Within DFT-r2SCAN, Ag₂MgSnS₄ in #82 is found to have a Frohlich coupling (hole) of 1.0 and a Frohlich coupling (electron) of 0.49.
Within DFT-r2SCAN, polar orthorhombic ZrO₂ is found to have a Frohlich coupling (hole) of 3.3 and a Frohlich coupling (electron) of 4.0.
Rb6Au2I3Br in C2/m was studied in DFT-r2SCAN, where its Frohlich coupling (hole) equals 10 and its Frohlich coupling (electron) equals 3.9.
layered hexagonal MgMoN₂ was studied in DFT-r2SCAN, where its Frohlich coupling (hole) equals 0.28 and its Frohlich coupling (electron) equals 0.46.